First-principles data

Boltzmann equation in r2SCAN+rVV10 gives BaCu2SnSe4 (Ama2) a coherence fraction κC/(κP + κC) at 300 K from r2SCAN BTE calculations of 11.71 %, a κL anisotropy (max/min) at 300 K from the r²SCAN phonon BTE of 1.44, a smallest eigenvalue of the κL tensor at 300 K (r2SCAN-BTE) of 1.08 W/(m K), a r2SCAN Boltzmann-equation mean phonon linewidth relative to frequency at 300 K of 4.62 % and an orientation-averaged phonon thermal conductivity at 300 K from r²SCAN Boltzmann transport calculations of 1.33 W/(m K).